Computed values

CdHg2S3 in Cc, monoclinic, substitutional Se on the S site (site 3 of 3), 1 in 18; hybrid DFT (HSE06) (remark: doubtful: it includes the strain energy of another functional's geometry); substitutional energy: -0.1 eV
Y4AuCu2Zn in R-3m, rhombohedral, substitutional Li on the Au site, 1 in 4; r2SCAN+SOC (remark: doubtful: it includes the strain energy of another functional's geometry); substitutional energy: 2.1 eV
Ba2Ga3Si in Fmmm, orthorhombic, substitutional In on the Si site, 1 in 4; r2SCAN+SOC (remark: doubtful: it includes the strain energy of another functional's geometry); substitutional energy: 0.2 eV
In4Ga3N7 in Cm, monoclinic, substitutional C on the N site (site 6 of 7), 1 in 21; r2SCAN+D3(BJ)-ATM; substitutional energy: 3.2 eV
BaBi2O6 in P-31m, trigonal, substitutional P on the O site, 1 in 18; DFT (LDA) (remark: doubtful: it includes the strain energy of another functional's geometry); substitutional energy: 1.5 eV
Sc4Sb3Se in Pmm2, orthorhombic, substitutional Te on the Se site, 1 in 4; r2SCAN+SOC (remark: doubtful: it includes the strain energy of another functional's geometry); substitutional energy: 0.7 eV
Cd7ZnSeTe7 in Cm, monoclinic, substitutional Sb on the Te site (site 3 of 7), 1 in 21; hybrid DFT (HSE06) (remark: doubtful: it includes the strain energy of another functional's geometry); substitutional energy: 2.0 eV
TiMo3Se8 in P-6m2, hexagonal, substitutional As on the Se site (site 2 of 4), 1 in 24; rVV10; substitutional energy: 1.3 eV
YRu4Sn6 in I-42m, tetragonal, substitutional In on the Sn site (site 1 of 2), 1 in 18; MACE-MPA-0 (machine-learned potential); substitutional energy: 0.4 eV
NiAgCu2 in P4/mmm, Au substituting for Ni, 1 in 8; hybrid DFT (HSE06) (remark: doubtful: it includes the strain energy of another functional's geometry); substitutional energy: -0.5 eV
ScIr2In in Fm-3m, cubic, substitutional Sn on the In site, 1 in 8; DFT (r2SCAN); substitutional energy: 0.3 eV
Ni3In7 in Im-3m, cubic, substitutional Mg on the In site (4-fold site), 1 in 28; r2SCAN+rVV10+SOC (remark: doubtful: it includes the strain energy of another functional's geometry); substitutional energy: 0.1 eV
Ga3Al2N2As3 in Cm, monoclinic, substitutional Pb on the Al site (next to 2 N), 1 in 8; GAM (remark: doubtful: it includes the strain energy of another functional's geometry); substitutional energy: 0.6 eV
Ta2NbW3C6 in Cm, monoclinic, substitutional Mo on the W site (site 2 of 3), 1 in 6; DFT (r2SCAN); substitutional energy: -0.1 eV
Ba3NF3 in P21/m, P substituting for N, 1 in 4; hybrid DFT (HSE06); substitutional energy: -0.9 eV
RhPd6Ni in P4/mmm, tetragonal, substitutional Cu on the Rh site, 1 in 4; optPBE-vdW (remark: doubtful: it includes the strain energy of another functional's geometry); substitutional energy: -0.5 eV
Ti2NiAs in P-1, triclinic, substitutional Pb on the As site, 1 in 8; r2SCAN+SOC (remark: doubtful: it includes the strain energy of another functional's geometry); substitutional energy: 3.0 eV
Si3CGe2 in P3m1, trigonal, substitutional Sn on the Ge site (site 1 of 2), 1 in 8; r2SCAN+rVV10 (remark: doubtful: it includes the strain energy of another functional's geometry); substitutional energy: 1.2 eV
TiCu2Al in Fm-3m, Si substituting for Al, 1 in 8; DFT (r2SCAN); substitutional energy: 0.6 eV
Al6C3N2 in R-3m, rhombohedral, substitutional Be on the Al site (next to 1 N), 1 in 24; hybrid DFT (HSE06) (remark: doubtful: it includes the strain energy of another functional's geometry); substitutional energy: 0.3 eV
Sr3TaAl2O9 in P-3m1, trigonal, substitutional Zn on the Al site, 1 in 6; DFT (r2SCAN); substitutional energy: 6.8 eV
Ru2NiCuAl4 in Cm, Fe substituting for Ni, 1 in 4; r2SCAN+rVV10 (remark: doubtful: it includes the strain energy of another functional's geometry); substitutional energy: 1.1 eV
Ta2NbSi2 in P4/mbm, tetragonal, substitutional W on the Nb site, 1 in 6; DFT (r2SCAN); substitutional energy: 0.9 eV
NaYP2O7 (sodium yttrium pyrophosphate) in P21, monoclinic, substitutional Ca on the Na site, 1 in 4; MACE-MPA-0 (machine-learned potential); substitutional energy: -2.3 eV